YFeNiSi2 in I-4m2, (001) surface by r2SCAN meta-GGA -> work function 2.87 eV
(001) hafnium tritelluride surface in #11 by r2SCAN+rVV10 -> work function 5.04 eV
Cu4Te5Se in Pmmn, (021) surface by r2SCAN meta-GGA -> work function 4.82 eV
(100) Sc<sub>5</sub>Se<sub>6</sub>S<sub>2</sub> surface in #4 by r2SCAN meta-GGA -> work function 5.81 eV
chromium titanium nitride CrTi<sub>2</sub>N<sub>3</sub> in #139, (110) facet by r2SCAN meta-GGA -> work function 3.25 eV
calcium scandium hafnium nitride CaScHf<sub>3</sub>N<sub>5</sub> in #12, (11-2) facet by DFT (PBEsol) -> work function 2.14 eV
tantalum vanadium oxide TaV<sub>2</sub>O<sub>6</sub> in #136, (101) facet by r2SCAN meta-GGA -> work function 5.15 eV
(211) intermetallic Mo<sub>2</sub>ReAl surface in #225 by r2SCAN meta-GGA -> work function 4.43 eV
(001) Hf<sub>3</sub>SeS surface in #129 by r2SCAN+D4 -> work function 3.92 eV
aluminum chromium telluride Al<sub>8</sub>Cr<sub>3</sub>Te<sub>16</sub> in #164, (0001) facet by r2SCAN+rVV10 -> work function 3.76 eV
TaFeP in Pnma, (001) surface, no spin by r2SCAN+rVV10 -> work function 4.33 eV
(11-22) CaY<sub>3</sub>CuAu<sub>3</sub>GaSi<sub>3</sub> surface in #194 by r2SCAN meta-GGA -> work function 3.86 eV
(10-11) intermetallic LuGa<sub>3</sub> surface in #194 by r2SCAN+rVV10 -> work function 4.21 eV
lutetium carbide Lu<sub>3</sub>C<sub>2</sub> in #12, (40-1) facet by r2SCAN meta-GGA -> work function 3.15 eV
iridium antimonide IrSb<sub>2</sub> in #205, (210) facet by r2SCAN+rVV10 -> work function 4.65 eV
(0001) intermetallic SrCu<sub>9</sub>Al<sub>4</sub> surface in #166 by r2SCAN meta-GGA -> work function 2.33 eV